First-principles data

According to HSE06-D3(BJ)//r2SCAN+rVV10 with a CCSD(T) cluster correction, the etch step (*O)3Si(OSi(CH3)3) + HF(g) + HF(g) → (*O)3SiF + HF(g) + Si(CH3)3(OH)(g) (HF replacing OSi(CH3)3, with a second HF as the proton's relay) on amorphous SiO2 with 2.1 OSiMe3 and 2.1 OH per nm² (at the Si that starts bonded to O at 1.59, O at 1.61, O at 1.65 and O at 1.65 Å, whose 1.59 Å bond breaks, 1.45 nm² cell) (remark: not checked against measurements; one patch of a glass that a learned potential made; one site of one small amorphous model) has a co-adsorption energy of both molecules before reaction (negative if bound) of -0.85 eV.